First-principles data

## Ge11C (space group P3m1)
DFT-PBE results
B0: 66 GPa